Simulation summary

CsCl2 in C2/m | DFT-PBEsol | E_f: -1.45 eV per atom